Calculated properties

According to r2SCAN, initial state alone, Cr4CH3 [Pm-3m] (element: C) has a mean initial-state C 1s core-level binding energy of 283.79 eV and an initial-state ΔEB of C 1s (max − min over sites) of 0.00 eV.